DFT results

[HSE06] Cs2BeGeTe4 in Fddd: computed direct band gap = 1.82 eV, computed Eg (with SOC) = 1.51 eV
[r2SCAN+U] Ba8Fe7GaSi4O28(-111) slab in P1: surface formation energy = 0.8 J/m^2
[r2SCAN+D4 with independent particles and HSE06's gap, where absorption reaches 1 per μm] GeS2 in P4_2/nmc (remark: by direct transitions alone, 0.35 eV above the indirect gap): optical absorption edge taken at α = 1 μm⁻¹ = 2.62 eV
[r2SCAN+rVV10] GaSe2 in P21/c: theoretical density = 4.98 g/cm³, formation energy with respect to competing phases = 77 meV/atom, cohesive energy (E_coh) = 3.31 eV/atom
[Boltzmann equation in PET-MAD, on a structure that the potential relaxed and DFT didn't] Ca3Mg2O2N2 in P-3m1, temperature: 300, grain: 20: direction-averaged κL for 20 nm grains at 300 K from the phonon BTE with an MLIP = 5.41 W/(m K)
[r2SCAN+rVV10] Li2Ca5Si4S8(0001) slab in P-3m1: surface formation energy = 0.3 J/m^2
[r2SCAN+rVV10] Cd2SbAs in P21/c, temperature: 300: phonon thermal conductivity κph in the direction where it is highest, from the Boltzmann equation with r2SCAN at 300 K = 1.02 W/(m K), mean κ_lat at 300 K with no phonon–isotope scattering (r2SCAN phonon BTE) = 0.84 W/(m K), four-phonon scattering rate of heat-carrying phonons normalized to their total rate at 300 K (Boltzmann equation, r2SCAN functional) = 22.3 %, phonon MFP at 50% of cumulative κL at 300 K from the Boltzmann transport equation with r2SCAN = 35.5 nm, κL along a at 300 K (BTE, r2SCAN) = 1.01 W/(m K), κL along b at 300 K (r2SCAN, phonon BTE) = 0.70 W/(m K)
[r²SCAN] BiInO3 in R3c: G = 31 GPa, Young's modulus = 84 GPa
[r2SCAN+rVV10] CsInSb2As2 in C222_1: theoretical density = 4.97 g/cm³, formation energy with respect to competing phases = 20 meV/atom, cohesive energy (E_coh) = 2.87 eV/atom
[HSEsol] zinc blende GeC in F-43m: net spin moment = 0.0 μ_B/atom
[r²SCAN] LiNbO3-type ZnSnO3 in R3c: phonon thermal conductivity κph in the direction where it is highest, from the Boltzmann equation with r2SCAN at 300 K = 8.80 W/(m K)
[Boltzmann equation in r2SCAN] RbBa2GaSe4 in Pnma, temperature: 300: average κL at 300 K (BTE, r2SCAN) = 0.43 W/(m K), 300 K lattice thermal conductivity (LTC) in the lowest-κ direction from r2SCAN Boltzmann transport calculations = 0.40 W/(m K), anisotropy factor κ_lat(max)/κ_lat(min) at T = 300 K from the BTE with the r2SCAN meta-GGA = 1.19, average frequency-normalised phonon broadening at 300 K at the r2SCAN level = 4.7 %